single Ru adatom on the Cu(100) surface whose outermost layer is one-quarter Pd by transition-state theory on PBEsol with r2SCAN+rVV10's prefactor (remark: not checked against measurements; the added element's arrangement is assumed; the prefactor is assumed, and may be tenfold off) -> per-path rate constant for adatom exchange with a surface atom at 25 °C 83 s⁻¹, per-path rate constant for adatom exchange with a surface atom at 100 °C 12000 s⁻¹, per-path rate constant for adatom exchange with a surface atom at 250 °C 3.4e+06 s⁻¹, per-path rate constant for adatom exchange with a surface atom at 400 °C 7.9e+07 s⁻¹
the reaction Al(CH3)3* + Ti(CH3)Cl3* → Al(CH3)3Cl* + Ti(CH3)Cl2* on Al-terminated γ-TiAl(110) by optB88-vdW//rev-vdW-DF2 (remark: the same calculation in rev-vdW-DF2 missed its lab check; close to its periodic image, so may depend on the cell's size; only an estimate, as no saddle converged; further bonds break past the saddle) -> energy barrier measured from the isolated adsorbed reactants 1.27 eV
dissociation of gaseous AlH3(OH2) into AlH3 and H2O by B2GP-PLYP-D3(BJ)//ωB97X-D3(BJ) (remark: not checked against measurements) -> dissociation energy at 0 K 0.73 eV
bare Cu(111) versus hydroxylated monoclinic ZrO2(-111), with 4.5 bridging OH per nm², initial uptake of tetrakis(dimethylamido)zirconium with no inhibitor, precursor at 10 Pa by transition-state theory on r2SCAN+rVV10 (no better than guessing on published processes) (remark: this method missed its lab check on sticking probabilities; first steps on ideal surfaces, not a film's selectivity; this approach missed its lab check on selectivity; uptake on Cu(111) may be too high; uptake on ZrO2 may be too high) -> log10 uptake rate on Cu(111) minus log10 uptake rate on ZrO2 at 150 °C 0.0, log10 uptake rate on Cu(111) minus log10 uptake rate on ZrO2 at 250 °C 0.0, log10 uptake rate on Cu(111) minus log10 uptake rate on ZrO2 at 350 °C 0.0
one Pb atom on free-standing monolayer 1H-WS2 with one S vacancy in the upper face, at the transition state for passing through by r2SCAN+rVV10 -> energy required to deform the sheet 8.56 eV
single Ru adatom on a pseudomorphic Cu monolayer on Ru(0001) by r2SCAN+rVV10 (remark: this method missed its lab check on metal adatoms; the added element's arrangement is assumed; one such structure, met by chance) -> E_ads relative to the isolated atom, incorporated or surface-restructured configuration -5.298 eV
low-density non-crystalline InGaZnO4 (mass density 4.75 g/cm³), O atom (neighbours Ga at 1.83 Å (which has 4 O), Ga at 1.87 Å (4 O), Zn at 2.02 Å (4 O); 2.53 Å from the defect) at an O vacancy holding one H (charge -1; as H on metal; the missing O was bonded to 2 In and 1 Zn; nearest metals In at 2.1 Å, In at 2.1 Å, Zn at 2.2 Å, Zn at 2.7 Å and Zn at 3.6 Å) by DFT-r2SCAN (remark: such values missed their lab check; a learned potential made the glass; metals trap two of the electrons, and in HSE06 such forms are almost never as stable as charge +1) -> C_Q(¹⁷O) 4.51 MHz, EFG tensor asymmetry 0.54
gaseous TiCl3 by PBE0-D3(BJ) -> permanent electric dipole moment 0.00 D, orbital energy of the HOMO, ε_HOMO -7.67 eV, calculated HOMO-LUMO gap 4.49 eV, zero-point energy 9.9 kJ/mol, standard absolute entropy, 298 K 333 J/(mol K)
Mo (Im-3m) by PBEsol + transition-state theory with r2SCAN vibrations (remark: the same calculation in r2SCAN missed its lab check on diffusion in compounds, but not in pure metals) -> -d ln D/d(1/k_BT) at 300 °C, D being the net-transport (not tracer) diffusivity of Mo 4.27 eV, lg D of Mo at 100 °C, mass-transport diffusivity rather than tracer diffusivity, D in cm² s⁻¹ -59.1, lg D of Mo at 300 °C, mass-transport diffusivity rather than tracer diffusivity, D in cm² s⁻¹ -38.9, lg D of Mo at 400 °C, mass-transport diffusivity rather than tracer diffusivity, D in cm² s⁻¹ -33.4
amorphous multicomponent oxide with In, Ga and Zn cations in a mole ratio of 2:1:2, Ga atom (bonded to 4 O; 3.91 Å from the defect) at interstitial H (charge -1; as H on metal; nearest metals Zn at 1.6 Å, In at 2.0 Å, Zn at 2.8 Å, Zn at 3.5 Å and Zn at 3.6 Å) by HSE06 on r2SCAN geometries (remark: such values missed their lab check; a learned potential made the glass; usually not the lowest form at this charge) -> gallium-71 quadrupolar coupling C_Q 23.9 MHz
gas-phase reaction Se(iBu)2 → Se(iBu) + iBu by CCSD(T)//PBE0-D3(BJ) -> bond dissociation enthalpy, ΔH_298 273.3 kJ/mol
bare RuAl(110), surface Ru atom (bonded to 6 Al and 4 Ru, and to Sn of the adsorbate; level with the adsorbate-free surface's top heavy atom) beside reacted SnCl4 (split into Cl2Sn (on Ru) and 2 × Cl (on Al and Ru)), coverage 1.00 per nm² by r2SCAN on r2SCAN+rVV10 geometries (remark: other products may be lower) -> Bader charge on Ru in the ground state -2.07 e, Bader charge of Ru with the core hole (hole charge included) -1.89 e
gas-phase reaction Ta(NMe2)5 + NH3 → Ta(NH2)(NMe2)4 + HNMe2 by transition-state theory on ωB97M-V//PBE0-D3(BJ) (remark: not checked against measurements; the barrier from the reactants' complex may be much higher) -> base-10 logarithm of the per-molecule reaction rate in s⁻¹ at 200 °C and p(co-reactant) = 100 Pa -1.1, base-10 logarithm of the per-molecule reaction rate in s⁻¹ at 300 °C and p(co-reactant) = 100 Pa -0.6, base-10 logarithm of the per-molecule reaction rate in s⁻¹ at 400 °C and p(co-reactant) = 100 Pa -0.3
4H-silicon carbide (P6_3mc), N(C)–V(C) complex, 4H polytype, charge 0, spin 1/2, on the hexagonal site of C and the quasi-cubic site of C, about Cs symmetry, nucleus: N with 3 Si at 1.79 to 1.80 Å, part of the defect, 3.62 Å from the atom with the most spin by r2SCAN on HSE06 geometries (remark: in a test radical the isotropic part was over 25% off the all-electron value) -> ¹⁴N isotropic hyperfine coupling constant -2.51 MHz, ¹⁴N dipolar HFCC A_dip (A∥ = A_iso + 2A_dip) -0.18 MHz
BaZrO3 crystallized in a perovskite lattice, (001) film at +2% biaxial strain, space group Fmmm, pseudocubic axes a ≤ b by PBEsol on r2SCAN+rVV10 geometries (remark: not checked against measurements) -> mean Born dynamical charge of oxygen in the a direction -2.92 e, mean oxygen dynamical effective charge along the b axis -2.90 e, site-averaged BEC of O along c -3.02 e
α-germanium telluride (R3m), Bi(Ge) center by r2SCAN+rVV10 with HSE06 band edges + a hydrogenic model with r2SCAN's band mass (remark: spin-orbit coupling matters here, and is left out; this method missed its lab check) -> (+/0) CTL above the VBM 0.72 eV, (+/0) CTL below the CBM 0.00 eV
an isolated pair of neutral O and Os atoms, lowest electronic state found, relative to the separate atoms by scalar-relativistic LDA (remark: not checked against measurements; lacks spin-orbit coupling, which matters here) -> interatomic potential at 1.4 Å -5.603 eV, interatomic potential at 1.5 Å -7.236 eV
fluorinated bixbyite In2O3(111), with 3.4 F per nm², reaction In* + 3 F* + 2 PMe3(g) → In vacancy + InF3(PMe3)2(g) at a top In atom (originally bonded to 3 O and 3 F), 1.78 nm² cell by r2SCAN+rVV10 (remark: not checked against measurements) -> overall reaction energy per atom removed 3.79 eV
reaction HfOCl(g) + e⁻ → HfCl⁺(g) + O⁻(g) + e⁻ by B2GP-PLYP-D3(BJ)//ωB97X-D3(BJ) (remark: not checked against measurements) -> minimum energy thermochemically required for the reaction at 0 K 13.26 eV
nickel disilicide (Fm-3m), Sc(Ni) center by DFT-r2SCAN (remark: not checked against measurements) -> Ω_rel 22.3 Å³, slope of the defect formation energy versus biaxial strain in the (001) plane (tensile positive) -138 meV/%, slope of defect formation energy vs. axial tensile strain, uniaxial stress in the [100] direction -41 meV/%
gaseous SnF2(OH)2, name: difluorodihydroxotin by r2SCAN-D4//ωB97X-D3(BJ) (remark: not checked against measurements) -> ionisation energy (vertical) 11.92 eV, ionization energy (adiabatic) 11.21 eV, E(neutral) − E(anion) with both at the neutral equilibrium geometry 0.79 eV, electron affinity (adiabatic) 1.85 eV, anion VDE 3.32 eV
a-GaZnO (Ga:Zn = 2:1), O atom (bonded to 2 Ga and 1 Zn at 1.87 to 1.90 Å), defect-free, quenched sample 2 by r2SCAN with semicore states (remark: such values missed their lab check; a learned potential made the glass) -> C_Q(¹⁷O) 4.96 MHz
beta-gallium(III) oxide (C2/m), Sn(Ga)–V(Ga) complex, in its lowest form at each charge by DFT-HSE06 (remark: not checked against measurements) -> defect relaxation volume for q = 0 2.8 Å³
amorphous In-Ga-Zn oxide (In:Ga:Zn = 2:3:1), In atom (bonded to 5 O; 3.03 Å from the defect) at interstitial H (charge -1; as a hydroxyl; nearest metals Ga at 2.4 Å, In at 2.6 Å, Ga at 2.6 Å, In at 3.0 Å and Zn at 3.1 Å) by LAK on r2SCAN geometries (remark: such values missed their lab check, which had only other elements; a learned potential made the glass; metals trap two of the electrons, and in HSE06 such forms are almost never as stable as charge +1) -> ¹¹⁵In C_Q 190 MHz